DFT results

Q: What does r2SCAN+rVV10 give for the etch step (*Si)3Si(OH) + H2O(g) → (*Si)2Si(OH)2 + *SiH (H2O breaking the Si-Si back bond) on H/Si(111) at a coverage of one H on every top-layer Si atom (1.15 nm² cell)?
A: The r(Si–O) (newly formed bond, product) is 1.66 Å and the r(Si–H) (newly formed bond, product) is 1.49 Å.

Q: What does r2SCAN+rVV10 give for the reaction O-SiMe2(NMe2)* + OH → O-SiMe(NMe2)(OH)* + Me (ligand's substitution by a radical; following O-H* + SiMe2(NMe2)2 → O-SiMe2(NMe2)* + HNMe2; the grafted Si is bonded to one O of the surface) on hydroxylated (101) surface of α-cristobalite SiO2, 4.9 OH nm⁻², all single silanols (1.63 nm² cell)?
A: The product-state bond length of the newly formed Si–O bond is 1.65 Å.